DFT results

r²SCAN+rVV10 gives intermetallic Mg2SnBi (P4/mmm) a modulus of elasticity in shear of 8.4 GPa, a tensile modulus of 23.8 GPa, a Poisson's ratio ν of 0.42, a calculated density of 6.31 g/cc, a bulk modulus of 50.2 GPa and a universal anisotropy of 4.9.
r²SCAN predicts that barium indium aluminum germanide (Ba3InAlGe2) (Imm2) has a modulus of elasticity in shear of 22.0 GPa, a tensile modulus of 54.7 GPa, a Poisson's ratio ν of 0.24, a calculated density of 4.97 g/cc, a bulk modulus of 35.2 GPa and a universal anisotropy of 0.52.
r²SCAN predicts that intermetallic Mg6Rh5Pt (Immm) has a modulus of elasticity in shear of 67.4 GPa, a tensile modulus of 172 GPa, a Poisson's ratio ν of 0.28, a calculated density of 7.99 g/cc, a bulk modulus of 130 GPa and a universal anisotropy of 0.27.
r²SCAN gives La5CuPb3 (P63/mcm) a modulus of elasticity in shear of 23.8 GPa, a tensile modulus of 61.5 GPa, a Poisson's ratio ν of 0.29, a calculated density of 7.89 g/cc, a bulk modulus of 46.5 GPa and a universal anisotropy of 0.32.
r²SCAN gives yttrium hafnium phosphide (YHf2P3) (Immm) a modulus of elasticity in shear of 80.0 GPa, a tensile modulus of 199 GPa, a Poisson's ratio ν of 0.24, a calculated density of 7.75 g/cc, a bulk modulus of 129 GPa and a universal anisotropy of 1.1.
r²SCAN gives NbMn2P12 (C2/c) a modulus of elasticity in shear of 117 GPa, a tensile modulus of 275 GPa, a Poisson's ratio ν of 0.17, a calculated density of 4.25 g/cc, a bulk modulus of 139 GPa and a universal anisotropy of 0.11.
r²SCAN gives K3Ir2O6 (R-3) a modulus of elasticity in shear of 24.1 GPa, a tensile modulus of 63.8 GPa, a Poisson's ratio ν of 0.32, a calculated density of 5.55 g/cc, a bulk modulus of 55.1 GPa and a universal anisotropy of 3.1.
r²SCAN gives intermetallic Rh3In3Ga (R-3m) a modulus of elasticity in shear of 45.5 GPa, a tensile modulus of 124 GPa, a Poisson's ratio ν of 0.36, a calculated density of 9.73 g/cc, a bulk modulus of 147 GPa and a universal anisotropy of 2.4.
r²SCAN+U predicts that Ba2CaCuCr2F14 (C2/c) has a modulus of elasticity in shear of 30.2 GPa, a tensile modulus of 77.8 GPa, a Poisson's ratio ν of 0.29, a calculated density of 4.60 g/cc, a bulk modulus of 60.8 GPa and a universal anisotropy of 0.16.
r²SCAN gives Cs2NaRhH6 (P-3m1) a modulus of elasticity in shear of 7.3 GPa, a tensile modulus of 18.2 GPa, a Poisson's ratio ν of 0.25, a calculated density of 3.41 g/cc, a bulk modulus of 11.8 GPa and a universal anisotropy of 3.2.
r²SCAN gives Y4PS3 (Cmmm) a modulus of elasticity in shear of 56.7 GPa, a tensile modulus of 142 GPa, a Poisson's ratio ν of 0.25, a calculated density of 4.64 g/cc, a bulk modulus of 94.2 GPa and a universal anisotropy of 1.1.
r²SCAN predicts that intermetallic Sc2Ni2Ga (C2/c) has a modulus of elasticity in shear of 42.0 GPa, a tensile modulus of 113 GPa, a Poisson's ratio ν of 0.34, a calculated density of 5.84 g/cc, a bulk modulus of 116 GPa and a universal anisotropy of 0.37.
r²SCAN gives Lu2(CN2)3 (R-3c) a modulus of elasticity in shear of 26.6 GPa, a tensile modulus of 72.4 GPa, a Poisson's ratio ν of 0.36, a calculated density of 4.67 g/cc, a bulk modulus of 69.9 GPa and a universal anisotropy of 2.8.
r²SCAN gives platinum tin antimonide (Pt2SnSb3) (Pm) a modulus of elasticity in shear of 51.2 GPa, a tensile modulus of 133 GPa, a Poisson's ratio ν of 0.30, a calculated density of 10.2 g/cc, a bulk modulus of 109 GPa and a universal anisotropy of 1.2.
r²SCAN predicts that BaCa2PdO5 (Immm) has a modulus of elasticity in shear of 72.4 GPa, a tensile modulus of 182 GPa, a Poisson's ratio ν of 0.26, a calculated density of 5.35 g/cc, a bulk modulus of 125 GPa and a universal anisotropy of 0.61.
r²SCAN predicts that intermetallic Ag5ZnIn (P4/mmm) has a modulus of elasticity in shear of 17.8 GPa, a tensile modulus of 50.0 GPa, a Poisson's ratio ν of 0.40, a calculated density of 9.26 g/cc, a bulk modulus of 86.5 GPa and a universal anisotropy of 1.3.